{"formula": "Tc2OsC", "sg": "P63/mmc", "xc": "DFT-r2SCAN", "formation enthalpy [eV per atom]": 0.02}